compound  space group  case  functional  remark  result
pristine monoclinic HfO$_2$(001)  -  surface Hf atom (bonded to 5 O, and to N of the adsorbate; 0.9 Å below the adsorbate-free surface's top heavy atom) beside intact adsorbed N2O, adsorbed at an areal density of 0.95/nm²  r²SCAN on r²SCAN+rVV10 geometries  the surface is metastable, as it has a lower form  Bader effective charge of hafnium in the ground state 2.56 e; Hf Bader charge (core-hole state, incl. hole charge) 2.70 e
ordered Hf$_{0.5}$Zr$_{0.5}$O$_2$  Pc  defect pair of hydrogen at an interstitial site and an yttrium-for-hafnium substitution, polar orthorhombic phase, Hf and Zr in alternate (001) planes, charge -2, atom: Hf with 7 O at 2.08 to 2.37 Å and 1 H at 2.09 Å, 2.1 Å from the defect  r2SCAN  -  ground-state partial charge on hafnium from Bader analysis 2.60 e; Bader charge difference Δq of Hf (defective minus pristine crystal) -0.06 e